Computed values

| Formula | System | Functional | Remark | Result |
|---|---|---|---|---|
| α-cristobalite SiO2(101) surface with 4.9 single silanol groups per nm² | C atom (in C4H10GaO3; bonded to 3 H and C; one of 2 alike) of the adsorbed product of the step O-GaEt2* + O3 → O-GaEt(OOOEt)* (earlier: GaEt3 binds at O-H and loses Et as C2H6), adsorbed at a surface density of 0.61 × 10¹⁴ per cm² | PBEsol ΔSCF on r²SCAN+rVV10 geometries | not checked against measurements; the product may have lower forms | C 1s BE shift from TEGa vapor (reference atom: C bonded to 3 H and C) -0.32 eV |
| hydroxylated monoclinic HfO2(001), with 7.6 bridging OH per nm² | C atom (bonded to H and 2 C) of intact adsorbed hexafluoroacetylacetone (enol), coverage 0.95 per nm² | HSE06 ΔSCF on r²SCAN+rVV10 geometries | not checked against measurements; at best metastable, as a reacted form is lower | C 1s core-level shift relative to C bonded to H and 2 C in gas-phase Hhfac -2.23 eV |